DFT results

* CoMoNb in I4mm: PBEsol density of states within about 0.2 eV of the Fermi level 1.024 states/eV per atom, mean Fermi velocity 3.646 10⁵ m/s